DFT results

We ran DFT-r2SCAN on Nb₂Be₂MgS₆ (Pm, monoclinic) (metal: Li) and found that its reductive stability limit versus lithium metal is 1.60 V and its gravimetric lithium storage capacity in the initial reduction step is 35 mAh/g. We ran r²SCAN+D4 on N2S4O4 (P1) (metal: Li) and found that its reductive stability limit versus lithium metal is 4.35 V and its gravimetric lithium storage capacity in the initial reduction step is 139 mAh/g.